Compound; System; Functional; Remark; E_seg (best site, relative to the matching site in bulk CuAl2, negative if bound) [eV]
interstitial C at the (211) twin boundary in θ-CuAl2; 1.36 solute atoms per nm²; RPBE; "not checked against measurements; may include another fault beside the boundary"; -0.14